Computed values

| crystal | space group | system | theory | result |
|---|---|---|---|---|
| tetragonal Hf4NiGe | #97 | - | PBEsol | bulk elastic modulus 138 GPa |
| monoclinic Ba3In2P4 | #15 | Si_P (site 1 of 2), 1 in 16 | r2SCAN | energy of substitution 2.14 eV |